First-principles data

r2SCAN+rVV10 gives Te on Sb's site in AlSb (F-43m) a closest tellurium–aluminum distance, charge state -1 of 2.70 Å and a distance of the Te atom from the lattice site, charge -1 of 0.24 Å.